Relaxed structures from a DFT study of interstitial In near the interface of amorphous Al2O3 on amorphous InGaZn4O7

They can include metastable forms and reference structures, such as a clean host or a free molecule. Learned potentials proposed many of the starting structures, and made any amorphous part.

A periodic cell (Al52Ga11In12O155Zn44, charge +2, net moment 1 μB), relaxed in r2SCAN:
274
Lattice="11 0 0 0 11 0 0 0 25.5228" pbc="T T T"
O 2.215 0.277 0.08
Al 3.648 1.315 0.068
O 8.385 7.583 0.097
Zn 9.553 10.686 0.135
O 5.583 3.885 0.155
Zn 3.58 4.213 0.213
Zn 0.752 1.465 0.342
Al 10.627 4.538 0.368
In 7.362 5.69 0.542
Zn 5.136 8.681 0.471
Ga 6.63 0.481 0.58
O 6.987 9.7 0.577
O 3.247 8.762 0.726
In 10.456 7.829 0.753
O 3.069 5.697 1.286
Zn 8.642 2.37 1.511
O 6.039 7.168 1.494
O 3.989 1.895 1.703
O 10.437 1.543 1.805
O 9.634 9.61 1.781
O 6.925 1.419 2.113
O 7.768 4.09 2.068
O 10.883 4.452 2.147
In 7.768 8.405 2.143
In 5.72 3.23 2.344
O 0.883 7.628 2.304
Zn 4.434 6.538 2.434
Zn 1.447 5.74 2.461
O 9.084 6.822 2.62
Zn 2.432 8.859 2.597
Zn 10.807 10.822 2.792
O 1.741 10.64 3.003
Ga 3.091 0.931 3.075
Zn 0.377 2.762 3.191
O 4.828 4.883 3.333
In 9.034 4.851 3.633
O 7.111 9.681 3.618
O 3.849 7.942 3.654
O 2.203 2.41 3.806
Zn 10.544 7.584 3.829
O 4.493 10.999 3.812
Zn 6.358 0.717 3.923
O 5.597 2.545 4.391
O 1.969 5.451 4.402
Zn 5.341 8.989 4.455
O 10.212 0.014 4.666
O 10.212 3.264 4.706
In 3.418 3.848 4.725
Zn 5.729 5.795 4.838
Ga 8.564 10.067 4.784
O 0.951 8.306 5.011
Zn 2.646 7.277 5.107
O 7.561 5.053 5.209
O 10.002 6.102 5.157
O 9.13 8.438 5.326
Zn 0.942 10.244 5.36
O 7.668 0.485 5.498
O 6.401 7.437 5.546
Zn 4.282 0.49 5.719
In 0.451 4.738 5.784
Zn 9.462 1.668 5.884
Ga 8.156 6.823 5.891
O 4.685 4.695 6.104
O 2.434 0.199 6.17
In 6.476 3.282 6.215
O 5.148 9.787 6.2
O 1.943 3.55 6.666
In 10.754 7.868 6.771
O 3.31 7.75 6.861
O 5.358 1.504 7.03
Zn 1.589 1.63 7.06
Zn 6.597 10.886 7.052
O 8.222 2.519 7.166
Zn 5.398 8.187 7.272
O 0.713 9.557 7.437
O 10.73 1.498 7.518
O 0.655 6.083 7.5
Zn 2.801 9.59 7.45
O 8.859 7.112 7.659
Zn 4.691 5.131 7.991
O 6.244 4.038 8.248
Zn 2.418 6.777 8.244
Zn 9.742 2.883 8.536
Ga 2.005 3.837 8.545
O 5.629 6.762 8.54
O 6.761 9.597 8.462
Zn 4.253 1.2 8.6
Zn 0.042 10.899 8.658
Zn 7.031 2.366 8.814
O 2.577 2.115 8.914
O 3.859 10.309 8.92
Zn 7.26 5.595 8.975
Zn 10.302 5.697 8.998
O 3.147 5.116 9.165
O 8.81 4.507 9.327
In 8.364 8.537 9.261
O 0.415 3.954 9.436
O 9.537 10.184 9.71
O 2.334 7.764 9.836
O 5.724 1.387 9.937
O 8.607 2.06 10.075
Zn 5.696 10.233 10.107
O 10.421 7.172 10.243
O 1.169 10.988 10.261
O 7.527 7.054 10.446
Zn 5.51 7.29 10.4
In 2.846 9.621 10.695
Ga 8.574 0.397 10.85
In 2.151 1.706 11.003
Ga 8.447 3.682 11.115
Ga 1.07 7.28 11.051
Zn 3.469 5.107 11.24
O 6.618 3.916 11.312
O 4.76 8.844 11.255
O 7.22 10.312 11.327
Ga 5.431 2.475 11.386
Zn 0.435 4.385 11.403
Zn 10.804 10.016 11.436
O 3.729 3.189 11.561
O 3.501 0.32 11.806
O 9.628 4.94 11.835
Zn 8.986 6.93 11.761
O 4.94 6.139 11.939
O 1.698 5.781 12.037
O 1.196 8.82 12.051
O 9.77 0.425 12.23
O 0.732 2.655 12.193
O 9.403 8.631 12.652
Zn 6.466 5.297 12.759
O 8.438 2.639 12.87
Zn 4.718 7.83 12.983
Zn 7.748 9.559 13.027
O 5.65 1.601 13.109
Ga 10.172 1.995 13.166
Al 4.133 0.519 13.412
O 7.994 6.211 13.605
Zn 0.01 8.564 13.694
Zn 9.657 5.267 13.797
O 2.994 7.513 13.873
Zn 4.284 3.268 13.992
Al 1.988 6.059 14.017
Ga 7.098 2.413 14.102
O 6.322 8.284 14.103
Zn 1.576 2.645 14.159
O 2.691 4.412 14.225
O 0.205 6.642 14.233
O 3.21 1.647 14.298
O 6.159 4.058 14.312
O 4.212 9.958 14.314
O 0.195 1.234 14.445
O 10.474 3.694 14.391
O 7.191 10.596 14.601
O 1.22 9.601 14.849
Al 2.843 8.903 14.93
Al 7.551 7.279 14.966
Al 5.765 9.719 15.233
Al 0.345 10.97 15.568
O 7.771 1.86 15.753
O 9.007 7.798 15.853
Al 8.105 0.153 15.963
Al 5.862 4.737 16.038
O 4.33 5.675 16
O 1.814 5.999 16.002
O 9.69 10.395 15.966
O 4.562 3.23 16.134
Al 10.712 3.736 16.106
Al 2.947 4.405 16.13
Al 0.165 6.676 16.059
O 6.831 6.322 16.245
O 1.455 3.238 16.257
O 5.29 0.128 16.532
O 10.065 5.385 16.581
O 3.167 8.391 16.581
O 6.302 8.851 16.695
O 7.346 4.107 16.984
Al 9.698 8.935 16.971
O 0.869 0.494 17.087
Al 4.796 1.755 17.061
O 0.295 8.161 17.069
O 9.815 2.819 17.246
Al 3.456 6.476 17.371
Al 1.569 1.973 17.517
Al 7.92 2.492 17.514
Al 8.475 5.364 17.497
O 7.694 10.976 17.716
Al 6.376 7.422 17.794
Al 1.89 8.62 17.798
O 3.246 1.522 17.918
O 3.04 4.696 17.924
Al 6.033 10.199 17.941
O 6.117 2.281 18.196
O 4.964 6.546 18.434
O 7.726 6.566 18.584
O 2.373 7.167 18.615
O 9.433 9.394 18.682
O 2.18 9.991 18.828
O 1.046 2.9 18.934
O 8.739 1.861 19.104
Al 10.142 3.044 19.09
O 9.123 4.548 19.079
O 5.965 8.795 19.093
Al 8.892 0.101 19.219
Al 3.274 0.316 19.207
O 5.026 0.074 19.289
Al 2.437 4.136 19.448
Al 5.69 3.067 19.692
O 3.891 3.089 20.102
O 6.386 4.664 20.063
O 1.075 5.253 20.065
Al 8.126 5.573 20.129
Al 5.111 5.898 20.061
O 0.666 8.355 20.142
Al 9.944 8.467 20.078
O 10.661 0.199 20.289
Al 1.95 6.917 20.309
Al 1.171 10.085 20.389
O 9.245 6.972 20.5
Al 4.973 8.634 20.551
O 7.722 10.771 20.569
O 3.496 5.574 20.657
Al 6.05 0.298 20.764
O 2.433 0.391 20.773
O 10.461 2.993 20.958
O 3.24 8.345 20.966
O 5.865 2.011 21.122
O 5.707 7.123 21.219
Al 0.502 4.331 21.419
Al 10.716 1.392 21.658
O 9.521 9.178 21.694
O 5.283 9.972 21.663
Al 4.23 2.583 21.817
O 8.314 5.458 22.041
O 2.111 3.744 22.065
O 1.741 6.633 22.146
Al 8.943 7.191 22.215
Al 8.345 10.429 22.228
O 1.034 9.903 22.324
Al 3.192 5.314 22.484
Al 2.349 0.277 22.555
O 9.243 1.027 22.582
Al 2.787 8.143 22.692
O 3.944 1.127 22.79
O 4.638 4.051 22.788
O 1.051 1.538 22.929
O 7.54 7.939 22.923
O 10.743 4.769 22.979
O 6.853 0.241 23.093
Al 5.854 7.218 23.052
Al 8.938 4.489 23.339
O 4.05 6.877 23.281
O 10.345 7.419 23.302
Al 10.63 9.199 23.258
Al 5.058 10.552 23.386
O 7.512 3.277 23.451
O 3.243 9.845 23.522
Al 7.912 1.58 23.596
Al 0.743 6.313 23.699
Al 1.62 3.232 23.765
Al 5.978 4.162 23.931
O 8.934 9.827 23.972
O 2.248 5.097 24.103
O 6.411 5.847 24.111
O 5.705 8.819 24.12
O 1.797 7.901 24.228
Al 7.567 8.769 24.521
O 2.986 2.692 24.787
O 0.239 9.622 25.014
Al 2.122 9.552 25.041
O 5.085 0.42 25.095
O 0.387 3.162 25.095
O 9.012 4.643 25.125
Zn 3.022 6.79 25.233
O 8.232 1.25 25.334
O 0.271 6.1 25.459

A periodic cell (Al52Ga11In12O155Zn44, charge +3), relaxed in r2SCAN:
274
Lattice="11 0 0 0 11 0 0 0 25.5228" pbc="T T T"
Zn 0.482 1.129 0.132
Al 3.673 1.494 0.172
O 5.491 3.87 0.24
Zn 3.44 4.474 0.156
O 9.009 8.632 0.176
O 2.324 0.423 0.333
Al 10.67 4.403 0.284
Zn 5.066 8.743 0.271
Ga 6.642 0.573 0.512
Zn 1.948 7.08 0.46
O 6.915 9.792 0.48
O 3.219 8.843 0.836
In 6.664 5.479 1.082
Zn 10.664 8.963 1.113
O 5.811 7.398 1.444
O 2.815 5.694 1.488
Zn 8.668 2.183 1.586
O 3.965 2.004 1.831
O 8.433 6.441 1.776
O 10.474 1.518 1.876
In 7.702 8.467 1.94
O 10.832 4.373 2.048
O 0.916 7.8 2.114
O 6.864 1.259 2.209
O 7.754 3.778 2.208
Zn 4.247 6.623 2.418
In 5.686 3.036 2.495
Zn 1.156 5.748 2.744
Zn 2.515 8.996 2.714
O 9.618 9.4 2.838
Zn 10.788 0.036 3.017
O 5.406 5.11 2.953
Ga 3.031 0.985 3.095
Zn 0.359 2.791 3.167
O 1.696 10.677 3.2
In 9.016 4.88 3.444
O 7.021 9.412 3.64
O 3.791 7.935 3.747
Zn 6.322 0.355 3.826
Zn 10.653 7.937 3.755
O 4.412 10.992 3.807
O 2.13 2.421 3.881
O 10.503 6.079 4.22
O 5.254 2.624 4.528
O 2.143 5.437 4.476
Zn 5.308 8.877 4.546
Ga 8.65 9.954 4.588
O 10.203 3.304 4.725
Zn 5.851 5.788 4.708
O 10.247 0.059 4.913
In 3.357 3.745 4.937
O 1.002 8.381 5.08
O 7.782 5.285 5.191
Zn 2.651 7.26 5.203
O 7.638 0.346 5.331
O 9.118 8.327 5.374
Zn 1.06 10.325 5.379
Zn 4.32 0.555 5.699
In 0.414 4.811 5.665
O 6.229 7.412 5.695
Zn 9.453 1.648 5.877
O 4.748 4.816 6.027
Ga 7.971 6.979 6.046
In 6.401 3.28 6.242
O 5.079 9.815 6.218
O 2.493 0.294 6.251
O 1.906 3.597 6.655
In 10.724 8.025 6.812
O 3.279 7.774 6.943
Zn 6.639 10.844 6.964
O 5.407 1.488 7.077
Zn 1.527 1.665 7.087
O 8.155 2.491 7.088
O 0.518 6.137 7.344
Zn 5.319 8.26 7.386
O 0.75 9.634 7.497
Zn 2.813 9.637 7.482
O 10.691 1.563 7.572
O 8.851 7.164 7.712
Zn 4.667 5.227 7.93
O 6.171 4.039 8.244
Zn 2.306 6.786 8.245
O 6.743 9.595 8.428
Zn 9.68 2.926 8.512
Ga 1.985 3.855 8.542
Zn 4.236 1.206 8.607
O 5.609 6.784 8.595
Zn 0.029 10.966 8.691
Zn 6.975 2.351 8.793
O 2.556 2.136 8.895
Zn 10.207 5.752 8.935
O 3.861 10.32 8.968
O 3.118 5.157 9.108
Zn 7.17 5.571 9.066
O 8.755 4.508 9.292
O 0.374 4.056 9.364
In 8.305 8.577 9.364
O 9.525 10.217 9.694
O 2.281 7.787 9.825
O 5.706 1.384 9.958
O 8.55 2.07 10.055
Zn 5.649 10.246 10.098
O 10.377 7.195 10.21
O 1.161 0.016 10.283
Zn 5.465 7.304 10.444
O 7.485 7.041 10.488
In 2.816 9.625 10.73
Ga 8.538 0.406 10.829
In 2.164 1.717 11
Ga 1.016 7.302 11.037
Ga 8.417 3.685 11.107
Zn 3.439 5.115 11.236
O 7.234 10.223 11.245
O 6.593 3.941 11.297
Zn 0.398 4.411 11.333
O 4.729 8.857 11.29
Ga 5.407 2.495 11.388
Zn 10.779 10.065 11.443
O 3.705 3.2 11.48
O 3.5 0.33 11.821
O 9.597 4.955 11.792
Zn 8.97 6.931 11.769
O 1.663 5.793 11.996
O 4.902 6.137 11.954
O 1.152 8.84 12.034
O 0.714 2.69 12.123
O 9.712 0.457 12.223
O 9.357 8.657 12.608
Zn 6.443 5.317 12.754
O 8.446 2.694 12.878
Zn 4.679 7.821 13.012
Zn 7.685 9.54 13.008
O 5.658 1.622 13.109
Ga 10.185 2.028 13.132
Al 4.131 0.522 13.428
O 7.982 6.207 13.606
Zn 10.953 8.591 13.664
Zn 9.64 5.258 13.758
O 2.944 7.521 13.854
Al 1.942 6.06 13.953
Ga 7.107 2.444 14.107
Zn 1.609 2.701 14.091
Zn 4.328 3.258 14.066
O 0.15 6.675 14.144
O 6.293 8.249 14.126
O 2.773 4.456 14.158
O 0.259 1.244 14.346
O 3.222 1.67 14.303
O 10.553 3.734 14.334
O 6.178 4.088 14.318
O 4.177 9.948 14.315
O 7.14 10.553 14.594
O 1.175 9.583 14.827
Al 2.801 8.891 14.936
Al 7.564 7.282 14.964
Al 5.711 9.687 15.251
Al 0.356 0.005 15.498
O 7.769 1.844 15.749
O 9.039 7.871 15.767
Al 8.068 0.133 15.928
O 1.719 5.938 15.87
O 9.696 10.467 15.942
Al 10.796 3.83 16.05
O 4.384 5.755 16.018
Al 0.128 6.707 15.971
Al 2.949 4.514 16.075
Al 5.884 4.754 16.051
O 1.525 3.267 16.178
O 4.616 3.267 16.171
O 6.956 6.334 16.324
O 5.258 0.136 16.52
O 10.037 5.434 16.534
O 3.145 8.386 16.584
O 6.137 8.785 16.729
O 7.355 4.108 16.937
Al 9.764 8.975 16.892
O 0.948 0.487 17
Al 4.856 1.777 17.103
O 9.89 2.867 17.127
O 0.316 8.125 17.061
Al 1.644 1.969 17.387
Al 8.446 5.402 17.441
Al 8.024 2.556 17.468
Al 3.63 6.504 17.485
O 7.601 10.817 17.637
Al 1.895 8.591 17.834
O 3.28 1.545 17.929
O 3.062 4.768 17.864
Al 6.462 7.45 17.896
Al 5.914 10.152 17.932
O 6.206 2.284 18.242
O 5.111 6.497 18.537
O 9.502 9.356 18.61
O 7.887 6.633 18.65
O 2.517 7.205 18.676
O 1.102 2.887 18.803
O 8.936 1.694 18.894
O 2.101 9.99 18.854
Al 10.23 2.985 18.975
O 9.055 4.384 18.981
Al 8.724 10.97 19.028
Al 3.21 0.309 19.208
O 6.001 8.812 19.174
O 4.977 0.077 19.261
Al 2.462 4.071 19.313
Al 5.728 3.125 19.711
Al 9.954 8.159 19.879
O 3.923 3.201 20.068
O 6.478 4.692 20.104
O 1.277 5.222 20.056
Al 8.246 5.465 20.134
O 0.683 8.275 20.127
Al 5.264 5.979 20.238
Al 2.112 6.912 20.375
O 9.628 6.571 20.517
Al 1.172 9.963 20.5
O 7.753 10.941 20.516
O 10.556 0.001 20.725
Al 6.062 0.383 20.687
Al 5.072 8.702 20.707
O 2.35 0.4 20.773
O 10.621 2.982 20.831
O 3.648 5.732 20.812
O 5.841 2.062 21.133
O 3.315 8.429 21.064
O 9.032 8.814 21.235
Al 0.636 4.318 21.379
O 5.91 7.233 21.385
Al 10.794 1.489 21.737
O 5.337 10.143 21.684
Al 4.16 2.713 21.834
Al 9.004 10.523 21.777
O 2.223 3.681 22.098
O 8.226 5.497 22.069
Al 8.949 7.247 22.108
O 1.79 6.673 22.201
O 1.17 9.745 22.379
Al 2.418 0.279 22.549
O 9.224 1.319 22.495
Al 3.304 5.425 22.603
O 3.948 1.204 22.755
O 4.699 4.136 22.839
Al 2.821 8.195 22.814
O 10.754 4.723 22.877
O 1.104 1.485 22.989
Al 8.921 4.355 23.186
O 4.098 6.948 23.335
Al 5.924 7.251 23.274
O 10.364 7.414 23.292
O 7.463 3.246 23.421
O 7.788 7.75 23.449
Al 5.105 10.658 23.423
O 6.984 0.064 23.46
O 9.345 9.952 23.464
Al 7.949 1.54 23.647
Al 0.764 6.238 23.638
Al 10.958 9.158 23.615
O 3.288 9.951 23.628
Al 1.679 3.186 23.796
Al 6.016 4.17 24.017
O 5.727 8.933 23.991
O 2.196 5.099 24.118
O 1.658 8.075 24.302
Al 7.739 9.434 24.274
O 6.424 5.851 24.384
O 3.072 2.819 24.807
O 0.377 3.004 25.048
O 9.061 4.643 24.966
O 5.046 0.569 25.122
In 9.066 6.728 25.066
Al 2.269 9.771 25.17
O 0.426 10.036 25.183
O 8.148 1.452 25.39
O 0.169 6.062 25.387

A periodic cell (Al52Ga11In12O155Zn44, charge +3), relaxed in r2SCAN:
274
Lattice="11 0 0 0 11 0 0 0 25.5228" pbc="T T T"
O 2.216 0.304 0.08
Al 3.654 1.346 0.067
Zn 3.597 4.343 0.077
Zn 2.471 6.841 0.114
O 8.369 7.591 0.099
Zn 9.541 10.685 0.13
O 5.598 3.958 0.162
Zn 0.767 1.499 0.332
Al 10.65 4.575 0.372
Zn 5.062 8.588 0.394
In 7.347 5.688 0.52
Ga 6.623 0.476 0.579
O 6.973 9.7 0.568
In 10.414 7.853 0.755
O 3.186 8.772 0.76
O 3.013 5.609 1.413
Zn 8.636 2.379 1.494
O 6.011 7.154 1.479
O 4.009 1.884 1.714
O 10.444 1.569 1.807
O 9.618 9.628 1.793
O 6.921 1.43 2.108
O 7.775 4.094 2.068
In 7.729 8.415 2.123
O 10.854 4.474 2.159
In 5.701 3.236 2.331
O 0.89 7.61 2.278
Zn 4.424 6.527 2.448
Zn 1.407 5.708 2.594
O 9.069 6.847 2.613
Zn 2.412 8.891 2.642
Zn 10.795 10.84 2.788
O 1.724 10.672 3.011
Ga 3.092 0.945 3.075
Zn 0.371 2.768 3.196
O 4.84 4.885 3.352
In 9.026 4.871 3.631
O 7.092 9.68 3.609
O 3.835 7.94 3.657
O 2.203 2.435 3.791
Zn 10.525 7.607 3.82
O 4.473 10.998 3.826
Zn 6.332 0.721 3.917
O 5.584 2.552 4.383
O 1.969 5.452 4.466
Zn 5.335 8.979 4.461
O 10.193 0.025 4.658
O 10.206 3.275 4.7
In 3.421 3.843 4.74
Ga 8.544 10.071 4.771
Zn 5.727 5.79 4.856
O 0.941 8.319 4.989
O 10.011 6.105 5.14
Zn 2.641 7.296 5.127
O 7.568 5.06 5.207
O 9.125 8.441 5.294
Zn 0.916 10.258 5.372
O 7.653 0.492 5.48
O 6.392 7.438 5.536
Zn 4.267 0.466 5.738
In 0.429 4.734 5.813
Zn 9.453 1.662 5.889
Ga 8.145 6.837 5.89
O 4.68 4.689 6.113
O 2.417 0.201 6.17
In 6.466 3.272 6.217
O 5.167 9.787 6.195
O 1.931 3.55 6.663
In 10.742 7.87 6.765
O 3.298 7.771 6.867
O 5.345 1.505 7.019
Zn 1.594 1.626 7.087
Zn 6.599 10.9 7.057
O 8.215 2.516 7.157
Zn 5.397 8.213 7.296
O 0.683 9.572 7.415
O 10.725 1.508 7.507
O 0.642 6.091 7.495
Zn 2.762 9.593 7.481
O 8.855 7.14 7.641
Zn 4.695 5.133 8.005
O 6.249 4.044 8.238
Zn 2.416 6.777 8.243
Zn 9.746 2.885 8.542
Ga 2.011 3.84 8.55
O 5.629 6.768 8.535
O 6.764 9.602 8.454
Zn 4.261 1.205 8.612
Zn 0.037 10.911 8.662
Zn 7.04 2.385 8.828
O 2.576 2.115 8.898
O 3.857 10.315 8.911
Zn 7.258 5.599 8.987
Zn 10.302 5.703 9.02
O 3.142 5.131 9.155
O 8.812 4.51 9.312
In 8.366 8.553 9.282
O 0.415 3.962 9.424
O 9.538 10.203 9.7
O 2.297 7.803 9.802
O 5.734 1.394 9.934
O 8.612 2.071 10.072
Zn 5.697 10.241 10.112
O 10.407 7.199 10.229
O 1.171 0.001 10.252
O 7.528 7.054 10.439
Zn 5.512 7.291 10.402
In 2.848 9.63 10.7
Ga 8.576 0.408 10.85
In 2.153 1.713 11.005
Ga 1.059 7.303 11.041
Ga 8.45 3.691 11.122
O 4.76 8.848 11.243
O 6.619 3.933 11.294
Zn 3.466 5.116 11.262
O 7.238 10.294 11.305
Ga 5.429 2.492 11.381
Zn 0.441 4.397 11.405
Zn 10.806 10.034 11.445
O 3.722 3.197 11.507
O 3.516 0.331 11.791
O 9.634 4.955 11.822
Zn 8.981 6.944 11.77
O 4.944 6.149 11.938
O 1.697 5.803 12.015
O 1.202 8.836 12.045
O 9.769 0.443 12.228
O 0.731 2.667 12.181
O 9.417 8.651 12.636
Zn 6.469 5.306 12.76
O 8.44 2.654 12.859
Zn 4.73 7.844 12.986
Zn 7.761 9.575 13.026
O 5.656 1.619 13.095
Ga 10.176 2.012 13.168
Al 4.142 0.533 13.401
O 8.004 6.228 13.59
Zn 0.016 8.579 13.697
Zn 9.666 5.28 13.792
O 3 7.532 13.862
Zn 4.298 3.279 14.027
Al 1.994 6.079 14.022
Ga 7.104 2.426 14.099
O 6.342 8.307 14.088
Zn 1.582 2.663 14.156
O 2.697 4.428 14.209
O 0.208 6.655 14.219
O 3.214 1.663 14.276
O 6.169 4.072 14.309
O 4.224 9.973 14.301
O 0.209 1.244 14.431
O 10.474 3.7 14.384
O 7.201 10.627 14.584
O 1.23 9.616 14.844
Al 2.853 8.921 14.924
Al 7.566 7.298 14.958
Al 5.78 9.742 15.22
Al 0.354 10.987 15.564
O 7.784 1.882 15.745
O 9.036 7.807 15.835
Al 8.117 0.175 15.954
Al 5.872 4.761 16.038
O 4.333 5.692 15.985
O 1.815 6.02 15.988
Al 0.16 6.697 16.049
O 9.697 10.408 15.954
O 4.568 3.246 16.132
Al 10.716 3.748 16.101
Al 2.947 4.429 16.125
O 1.461 3.256 16.249
O 6.835 6.345 16.228
O 5.301 0.148 16.518
O 10.073 5.396 16.57
O 3.18 8.41 16.574
O 6.34 8.878 16.675
O 7.354 4.126 16.984
Al 9.708 8.952 16.964
O 0.872 0.517 17.082
Al 4.803 1.771 17.062
O 0.306 8.178 17.067
O 9.822 2.833 17.246
Al 3.47 6.5 17.363
Al 1.573 1.995 17.515
Al 7.926 2.506 17.513
Al 8.494 5.37 17.499
O 7.708 0.009 17.709
Al 6.395 7.445 17.778
Al 1.902 8.642 17.791
O 3.25 1.539 17.911
O 3.048 4.722 17.915
Al 6.048 10.222 17.923
O 6.124 2.296 18.193
O 4.983 6.564 18.411
O 7.743 6.584 18.569
O 2.388 7.193 18.612
O 9.442 9.414 18.675
O 2.179 10.011 18.828
O 1.056 2.924 18.933
O 8.744 1.886 19.109
Al 10.152 3.06 19.091
O 9.141 4.567 19.08
O 5.975 8.822 19.069
Al 8.907 0.124 19.215
Al 3.275 0.336 19.202
O 5.028 0.093 19.274
Al 2.459 4.165 19.443
Al 5.703 3.082 19.691
Al 5.133 5.918 20.036
O 3.903 3.1 20.097
O 6.403 4.677 20.056
O 1.094 5.275 20.067
Al 8.135 5.595 20.12
Al 9.957 8.485 20.068
O 0.679 8.377 20.165
O 10.661 0.219 20.28
Al 1.972 6.944 20.308
Al 1.173 10.111 20.391
O 9.256 6.991 20.489
Al 4.993 8.653 20.533
O 3.52 5.584 20.638
O 7.731 10.791 20.565
Al 6.057 0.315 20.736
O 2.436 0.415 20.773
O 10.476 3.004 20.967
O 3.262 8.364 20.969
O 5.873 2.021 21.123
O 5.77 7.147 21.164
Al 0.529 4.336 21.41
Al 10.728 1.399 21.663
O 9.523 9.185 21.693
O 5.301 9.993 21.654
Al 4.233 2.595 21.811
O 8.337 5.477 22.039
O 2.141 3.769 22.073
O 1.771 6.643 22.141
Al 8.954 7.219 22.201
Al 8.345 10.437 22.221
O 0.997 9.989 22.342
Al 3.235 5.341 22.483
Al 2.348 0.302 22.554
O 9.258 1.027 22.592
Al 2.886 8.102 22.714
O 3.947 1.142 22.795
O 4.66 4.048 22.796
O 1.061 1.58 22.945
O 7.55 7.963 22.915
O 10.774 4.786 22.981
Al 5.879 7.212 23.005
O 6.868 0.246 23.118
O 4.118 6.853 23.178
Al 8.961 4.516 23.337
O 10.354 7.434 23.305
Al 10.631 9.22 23.253
Al 5.062 10.579 23.372
O 7.548 3.289 23.476
O 3.251 9.857 23.519
Al 7.931 1.585 23.6
Al 0.757 6.329 23.643
Al 1.633 3.254 23.763
Al 6.008 4.178 23.913
O 8.941 9.829 23.979
O 2.272 5.121 24.122
O 6.46 5.856 24.084
O 5.699 8.821 24.106
O 1.825 7.918 24.211
Al 7.552 8.785 24.511
O 2.991 2.725 24.805
O 0.24 9.62 25.035
Al 2.124 9.586 25.018
O 5.087 0.448 25.091
O 0.398 3.196 25.11
O 9.045 4.702 25.129
O 8.245 1.253 25.347
O 0.332 6.144 25.462
